Calculated properties

According to LAK on r2SCAN geometries, a Ga atom (bonded to 4 O; 2.87 Å from the defect) at interstitial H (charge +1; as a hydroxyl; nearest metals Ga at 2.4 Å, Zn at 2.5 Å, Ga at 2.5 Å, Ga at 2.8 Å and In at 2.9 Å) in a-In–Ga–Zn–O with cation ratio In:Ga:Zn = 2:2:1 (remark: such values missed their lab check; a learned potential made the glass; includes a lasting rearrangement of the glass) has a NQCC C_Q for Ga-71 of 11.0 MHz.
According to LAK on r2SCAN geometries, a Ga atom (bonded to 4 O; 3.52 Å from the defect) at an O vacancy holding two H (charge +2; as one H on metal and a hydroxyl; the missing O was bonded to 1 In and 2 Ga; nearest metals Ga at 1.7 Å, In at 2.2 Å, Ga at 2.5 Å, Zn at 3.0 Å and Ga at 3.5 Å) in InGaZnO4 in a low-density amorphous state at 5.53 g/cm³ (remark: such values missed their lab check; a learned potential made the glass) has a NQCC C_Q for Ga-71 of 12.7 MHz.
According to r²SCAN, a Ga atom (bonded to 4 O; to 5 O without the defect; 3.61 Å from the defect) at an O vacancy holding two H (charge 0; as two H on metals; the missing O was bonded to 3 Ga; nearest metals Ga at 1.8 Å, Ga at 1.8 Å, Ga at 2.5 Å, Ga at 3.1 Å and Ga at 3.5 Å) in amorphous Ga2O3 (remark: such values missed their lab check; a learned potential made the glass) has a NQCC C_Q for Ga-71 of 11.5 MHz and a quadrupolar asymmetry parameter η_Q of 0.82.
At the HSE06 on r2SCAN geometries level, a Ga atom (with a share of the trapped electrons; neighbours O at 1.89, 1.91 and 2.02 Å; nearest metal Ga at 2.43 Å; 3.52 Å from the defect) at interstitial H (charge -1; as a hydroxyl; nearest metals Ga at 2.5 Å, In at 2.6 Å, Ga at 2.7 Å, Ga at 3.0 Å and Ga at 3.1 Å) in indium gallium oxide (amorphous, 1 In per 5 Ga) (remark: such values missed their lab check; a learned potential made the glass; metals trap two of the electrons, and in HSE06 such forms are almost never as stable as charge +1) shows a NQCC C_Q for Ga-71 of -34.1 MHz and a quadrupolar asymmetry parameter η_Q of 0.45.
According to r²SCAN, a Ga atom (bonded to 4 O; 2.62 Å from the defect) at interstitial H (charge +1; as a hydroxyl; nearest metals Ga at 2.4 Å, In at 2.5 Å, Ga at 2.6 Å, In at 2.7 Å and Ga at 2.8 Å) in amorphous In-Ga oxide (In:Ga = 1:2) (remark: such values missed their lab check; a learned potential made the glass) has a NQCC C_Q for Ga-71 of -12.6 MHz and a quadrupolar asymmetry parameter η_Q of 0.25.
At the LAK on r2SCAN geometries level, a Ga atom (bonded to 4 O; 3.88 Å from the defect) at interstitial H (charge -1; as H on metal; nearest metals Zn at 1.7 Å, In at 1.8 Å, Ga at 2.8 Å, In at 3.2 Å and Zn at 3.2 Å) in amorphous In-Ga-Zn oxide (In:Ga:Zn = 1:3:2) (remark: such values missed their lab check; a learned potential made the glass; the structure isn't a minimum in HSE06; usually not the lowest form at this charge) shows a NQCC C_Q for Ga-71 of 17.3 MHz.
According to LAK on r2SCAN geometries, a Ga atom (bonded to 4 O at 1.80 to 1.87 Å) in a-In–Ga–Zn–O with cation ratio In:Ga:Zn = 3:1:2 (defect-free, quenched sample 3) (remark: such values missed their lab check; a learned potential made the glass) has a NQCC C_Q for Ga-71 of 9.7 MHz.
According to HSE06 on r2SCAN geometries, a Ga atom (bonded to 5 O at 1.84 to 2.20 Å) in amorphous In-Ga oxide (In:Ga = 1:1) (defect-free, quenched sample 3) (remark: such values missed their lab check; a learned potential made the glass) has a NQCC C_Q for Ga-71 of -19.4 MHz.